When O interstitial defect in a low-density amorphous InGaZnO4 network (4.75 g cm⁻³) (at a site where it rests at charge 0 as a peroxide ion, with O bonded to Zn at 1.95 Å, In at 2.15 Å, and O bonded to Zn at 2.12 Å, In at 2.29 Å, In at 2.31 Å) is calculated with DD-PBE0 (remark: a learned potential made the glass; not checked against measurements, and a related check on crystals missed; a single hole may be bound too weakly; one site in one model), the effective correlation energy U is -0.18 eV.